With r2SCANh, we obtain for tetragonal rutile tin dioxide (structure relaxed at the r²SCAN level) a computed bandgap of 2.65 eV. In the lab, it shows a band gap of 3.5 eV (n-type electrode). With HSE06, we obtain for YIG (YIG) a m_spin(Fe) of 4.02 μB. Measurements on Y3Fe5O12 (Ia-3d) find an ordered moment of 3.75 μB (garnet, for Fe, octahedral (a) site, polarized neutron diffraction).